Simulation summary

surface reaction Al(dmap)Cl₂* -> AlCl₂* + dmap* over the Al-terminated (100) surface of NiAl, dmap: 1-dimethylamino-2-propoxide by harmonic transition-state theory on RPBE//rev-vdW-DF2 (remark: only an estimate, as no saddle converged; further bonds break past the saddle) => log10(kf/s⁻¹) at 200 °C 2.4, log10(kf/s⁻¹) at 300 °C 4.5, log10(kf/s⁻¹) at 400 °C 6.0, 300 °C reverse rate constant per site at unit coverages, log10(k/s⁻¹) 4.0, reactive sticking coefficient at 300 °C (log10) -5.7
aminated monoclinic HfO2(001), with 3.8 bridging NH2 and 3.8 bridging OH per nm², band of the antisymmetric Hf-O stretch of OH bonded to two Hf (mixed with the antisymmetric Hf-N stretch of NH bonded to three Hf; one mode per cell) at the reacting site after the step N-H* + HfCl4 → N-HfCl3* + HCl, 1.1 nm² cell by rev-vdW-DF2 (remark: the product may have lower forms) => d_avg of the bonds involved in the stretching mode 2.078 Å
wurtzite ZnO with Zr on 2.08% of the cation sites and compensating vacancies on 2.08% of the cation sites, stress-free, one quasi-random Zn46ZrO48 cell by r²SCAN+rVV10 (remark: not checked against measurements) => clamped static relative permittivity perpendicular to the c axis 8.87, ε33^S (static) 11.06
aqueous oxidation of the Ge-Ge bond of GeH3-GeH3 (a cluster model of germanium) by H2O2 with HF, microsolvated by 3 additional waters, 1 M etchant with its components preassociated, oxidation in a single step by ωB97M-V/SMD//B3LYP-D4 (remark: this method missed its lab check; probably too high, as this functional overestimates saddles with a long O-O bond) => Gibbs energy of the transition state relative to the separated reactants (2 Ge-O bonds form, Ge-Ge breaks, O-O breaks and H transfer, 25 °C) 170.3 kJ/mol